Calculated properties

OH-terminated amorphous HfO$_{2}$ (6.7 OH nm⁻²), reaction C6H15OSi* + H2O → C6H16OSi + OH* at a full inhibitor layer of butyl(dimethylamino)dimethylsilane (bound by SiMe2(nBu)(NMe2) + H* → SiC6H15* + C2H7N; 2.5 per nm²), 1.19 nm² supercell
functional: rev-vdW-DF2//r2SCAN+rVV10
remark: r2SCAN+rVV10 missed its lab check on layers' densities and losses; crowded by its periodic images; one patch of a glass that a learned potential made
surface reaction barrier starting from the adsorbed state: 0.60 eV
transition-state energy relative to the separated reactants: -0.31 eV

clean W(110) surface, reaction Y(MeCp)3 → C18H20Y* + H* (by C-H scission; Y(MeCp)3 = tris(methylcyclopentadienyl)yttrium), supercell area 1.13 nm², p$_{gas}$ = 10 Pa
functional: transition-state theory on rev-vdW-DF2//r2SCAN+rVV10
remark: this method missed its lab check on sticking probabilities; crowded by its periodic images
common logarithm of the rate coefficient for the reverse process (per second) at 250 °C: 0.9
log10 of the reactive sticking coefficient at 250 °C: 0.0